Computed values

Formula	System	Theory	Remark	Result
Sn(100) on In2O3(110) (bixbyite structure)	-	r2SCAN+rVV10	-	spacing 2.25 Å
C impurity at the P site of the TiN(001)/InP(001) heterointerface	1.43 x 10^14 cm^-2	HSE06	an idealized interface; the same calculation in r2SCAN failed its lab check on Si and Ge	energy relative to the main interface site (in place of P, in the interior of InP) 0.98 eV; energy relative to the main interface site (in place of P, in the third atomic layer of InP) 0.00 eV
I4/mcm Ta2Ni(211) on R-3m KPrO2(10-14)	-	r2SCAN+rVV10 with HSE06 band edges	this method failed a lab check: a barrier's change between two metals on one substrate; 4f levels left out	electron barrier 1.07 eV; hole barrier 3.96 eV
β-Al1.25In0.5Ga0.25O3/β-(Al0.375Ga0.625)2O3 heterojunction (substrate: β-Ga2O3(010))	-	a dielectric-dependent hybrid + spin-orbit coupling	this method failed a lab check: barrier for holes	hole barrier from the first layer into the second -0.165 eV
WSi2 contact on H-terminated diamond(001)	-	r2SCAN with HSE06 band edges	this method failed its lab check	electron barrier 4.90 eV; hole barrier 0.39 eV
crystalline Ru electrode on ZrO2, interfacial oxygen 4.5 nm⁻²	-	r2SCAN	a learned potential made the glass	work function of the parted electrode 5.760 eV; unrelaxed work of separation 1.864 J/m²
V-terminated V2AlC(0001) (211 MAX type) covered by Ir(111)	-	r2SCAN+rVV10	this method failed its lab check	work of separation 6.43 J/m²; work of adhesion (at most twice the metal's surface energy) 5.81 J/m²; contact angle 0 degrees
Fm-3m K2PdCl6(100)/Fdd2 TiP2S6(110) junction	-	r2SCAN+rVV10 with HSE06 band edges	-	valence offset (film less substrate) -0.39 eV; conduction offset (film less substrate) -0.58 eV
GaN–BYO3 interface	-	r2SCAN	a learned potential made the glass	insulator density 3.868 g/cm³; insulator's optical permittivity 3.096
NbGa3 on Si(110)	-	r2SCAN with HSE06 band edges	this method failed its lab check	electron barrier 0.46 eV; hole barrier 0.66 eV
TaNi3 contact on GaSb(110)	-	r2SCAN	-	interface energy 0.85 J/m²
P4/nmm ZrSiS(001)/Pna2_1 CdP2(100) interface	-	r2SCAN+rVV10	this method failed a lab check: work of separation	work of separation 0.40 J/m²
Y2Si2O7(110) (thortveitite type) covered by Pd(111)	-	r2SCAN+rVV10	-	spacing 2.12 Å
TiS2–1L HfS2 interface	-	r2SCAN+rVV10	-	unrelaxed work of separation 0.245 J/m²; spacing 3.265 Å; work function of the contact 5.900 eV; change of vacuum level on adding the sheet -0.074 eV
P2_1/m PbTi3O7(100)/P-4m2 Ga2AsP(100) [zincblende (110)] interface	-	r2SCAN+rVV10	-	work of separation 1.02 J/m²; shortest distance across 1.84 Å; interface dipole -0.96 eV
I-42d CuAlTe2(110)/I-42d AgInSe2(110) interface	-	r2SCAN+rVV10	-	work of separation 1.05 J/m²; shortest distance across 2.38 Å; interface dipole -0.11 eV
CoIn electrode on ZrO2	-	r2SCAN	a learned potential made the glass	work function of the parted electrode 4.137 eV; unrelaxed work of separation 0.434 J/m²
ZnCdTe (Zn content 31.25%)/HgCdTe (Hg content 25%) heterojunction (substrate: CdTe(110))	-	HSE06 + spin-orbit coupling	-	electron barrier from the first layer into the second -0.325 eV; hole barrier from the first layer into the second -0.083 eV; theoretical first layer's gap 1.214 eV; theoretical second layer's gap 0.805 eV
ZnWO4(010) (wolframite type) covered by Ni(111)	-	r2SCAN+rVV10	-	spacing 1.94 Å
P4_2/mnm IrO2(110) on R-3 In6WO12(12-3-1)	-	r2SCAN+rVV10 with HSE06 band edges	this method failed a lab check: a barrier's change between two metals on one substrate	electron barrier 0.81 eV; hole barrier 2.91 eV
Pt-terminated PtCoO2(0001) (delafossite type) covered by Pd(001)	-	r2SCAN+rVV10	-	work of separation 4.73 J/m²; work of adhesion (at most twice the metal's surface energy) 4.20 J/m²; contact angle 0 degrees; spacing 2.24 Å
P4_2/m PdS(110)/C2/c Y2SiO5(20-1) interface	-	r2SCAN+rVV10	-	work of separation 0.55 J/m²; shortest distance across 2.10 Å; interface dipole 0.20 eV
Pm-3m PrCd(110) on Ia-3 Y2O3(110)	-	r2SCAN+rVV10 with HSE06 band edges	this method failed a lab check: a barrier's change between two metals on one substrate; 4f levels left out	electron barrier 1.12 eV; hole barrier 4.56 eV
Pnnm FeP2(010)/C2/c ZnSiO3(110) junction	-	r2SCAN+rVV10 with HSE06 band edges	-	valence offset (film less substrate) 2.45 eV; conduction offset (film less substrate) -1.49 eV
Ti2N contact on β-Ga2O3(001)	-	r2SCAN with HSE06 band edges	this method failed its lab check	electron barrier -0.12 eV; hole barrier 4.30 eV
P substituting for Si at the TiSi(001)/Si(111) interface	1.95 x 10^14 cm^-2	r2SCAN	the contact is strongly strained; an idealized interface; this method failed its lab check	energy relative to the main interface site (in place of Si, in the interior of Si) 1.38 eV; energy relative to the main interface site (in place of Si, in the sixth atomic layer of Si) 1.35 eV; energy relative to the main interface site (in place of Si, in the third atomic layer of Si) 1.15 eV; energy relative to the main interface site (in place of Si, in the first atomic layer of Si) 0.90 eV; energy relative to the main interface site (in place of Si, in the first atomic layer of TiSi) 0.00 eV; energy relative to the main interface site (in place of Si, in the second atomic layer of TiSi) 0.60 eV
P-3m1 Ba3MgNb2O9(11-20)/P2/c ZnWO4(110) junction	-	r2SCAN+rVV10 with HSE06 band edges	-	valence offset (film less substrate) 0.91 eV; conduction offset (film less substrate) 0.82 eV
Fm-3m HoTe(100)/P-3m1 Ni2In3(01-11) interface	-	r2SCAN+rVV10	-	work of separation 1.26 J/m²; shortest distance across 2.79 Å; contact potential -1.03 eV
P-6m2 GaSe(0001)/R3m MoS2(0001) junction	-	r2SCAN+rVV10 with HSE06 band edges	-	valence offset (film less substrate) 0.28 eV; conduction offset (film less substrate) 0.65 eV
Ir(111) on CaF2(110) (fluorite structure)	-	r2SCAN+rVV10 with HSE06 band edges	-	electron barrier 5.25 eV
1L MoS2–Si0.7Ti0.3O2 interface	-	dielectric-dependent PBE0	a learned potential made the glass; this method failed its lab check	theoretical insulator gap 7.212 eV
Hf3Ag electrode on ZrO2	-	r2SCAN	a learned potential made the glass; this method failed a lab check: effective work function on HfO₂	effective work function 3.721 eV